Y2HfN3 in I4/mmm
functional: LDA
V/N: 12.9 Å³/atom

Ga$_{2}$AlP$_{2}$As in P-3m1
functional: GFN1-xTB (tight binding)
V/N: 18.3 Å³/atom

Ba$_{2}$Li$_{3}$Ge in R-3m, lattice parameters set to Ba$_{2}$Mg$_{3}$Ge values
functional: r²SCAN
remark: without LO-TO splitting
highest-frequency Γ mode without LO–TO splitting: 301 cm⁻¹

Ba$_{2}$La$_{2}$AsP in Imma
functional: HSE03
computed bandgap: 0.00 eV

In$_{2}$Ga$_{4}$AlP$_{7}$ in Imm2, under uniaxial strain of +2% in the [100] direction
functional: r²SCAN
E$_{strain}$: 3.331 meV atom⁻¹
uniaxial stress σ (positive in tension): 2.427 GPa

Ba$_{2}$BiNbO$_{6}$ in C2/m, under uniaxial strain of +1.6% in the [001] direction
functional: r²SCAN
E$_{strain}$: 2.078 meV atom⁻¹
uniaxial stress σ (positive in tension): 2.658 GPa

Ga$_{4}$B$_{3}$P$_{7}$ in R3m
functional: GGA-PBEsol
m$_{h}$* (harmonic average over directions): 0.256 m_0
shear modulus (VRH average): 72.78 GPa
Young's modulus (Voigt–Reuss–Hill average): 177.8 GPa
elastic constant C$_{11}$: 197.5 GPa
elastic constant C$_{12}$: 53.05 GPa

PtIrAl$_{2}$ in I-4m2
functional: MS-PBEl
V/N: 14.1 Å³/atom

CdPbSSe in R3m
functional: LDA
remark: doubtful: it includes the strain energy of another functional's geometry
ΔE$_{f}$: -0.40 eV atom⁻¹

BeCdGe$_{2}$As$_{4}$ in I-4, under uniaxial strain of -1% in the [001] direction
functional: r²SCAN
softest optical mode frequency at q = 0 (negative if unstable): 70.48 cm⁻¹

RaCaSe$_{2}$ in R-3m
functional: r²SCAN
ΔE$_{f}$: -2.22 eV atom⁻¹

MgWN2 in P63mc
functional: r2SCAN+SOC
m$_{h}$* (harmonic average over directions): 0.603 m_0

HfTi$_{3}$C$_{2}$N$_{2}$ in P4/mmm
functional: SCAN
mean density of states in a window of roughly ±0.2 eV centred on E$_{F}$: 0.301 states/eV per atom

La$_{2}$InSi$_{2}$ in Immm
functional: PET-MAD-S 1.6 (machine-learned potential)
shear modulus (VRH average): 34.26 GPa
Young's modulus (Voigt–Reuss–Hill average): 85.12 GPa
ν$_{H}$: 0.242
aggregate compressional wave velocity V$_{P}$: 4.124 km s⁻¹
polycrystalline shear wave velocity: 2.405 km s⁻¹
Debye temperature Θ$_{D}$ from the average sound velocity: 271.0 K

VRh$_{2}$Ir in Ama2
functional: GGA-PBEsol
intrinsic resistivity at 300 K: 11.6 μΩ cm

MgAg$_{2}$SnSSe$_{3}$ in Cm
functional: PET-OMat-S (machine-learned potential)
remark: without LO-TO splitting
highest-frequency Γ mode without LO–TO splitting: 299 cm⁻¹

PbSn$_{4}$O$_{9}$ in C2
functional: HSE
V/N: 15.7 Å³/atom

Pd$_{2}$Si$_{3}$ in P6$_{3}$/mmc, under uniaxial strain of +1.2% in the [0001] direction
functional: LDA
V/N: 15.4 Å³/atom

Sc$_{2}$TeS in R3m
functional: LDA
remark: doubtful: the average over energy may be far from the value at the Fermi level itself, and can even change the other way
mean density of states in a window of roughly ±0.2 eV centred on E$_{F}$: 0.202 states/eV per atom

Cd$_{2}$Zn$_{3}$Se$_{5}$ in I-4m2
functional: WC
computed smallest direct gap: 0.739 eV

NaPSe$_{2}$ in R-3m
functional: LDA
V/N: 20.5 Å³/atom

ScTaO$_{4}$ in I4$_{1}$md
functional: HLE17
remark: doubtful
electron effective mass m*: 1.20 m_0

ZrRh$_{2}$Au in P4/mmm
functional: TM
mean density of states in a window of roughly ±0.2 eV centred on E$_{F}$: 0.819 states/eV per atom
average band velocity magnitude at E$_{F}$: 3.137 10⁵ m/s

Cu$_{2}$HgSnSe$_{3}$Te in Cm, biaxially strained by -1% in the (010) plane
functional: PET-OMAD-S (machine-learned potential)
V/N: 25.1 Å³/atom